Computed values

Pd7Co (I4/mmm) by MACE-MPA-0 (machine-learned potential) (remark: not the ground state) => Debye temperature from elastic constants 312.0 K
orthorhombic HfNiSi₃ (Cmmm) by DFT (PBEsol) => Debye temperature from elastic constants 488.8 K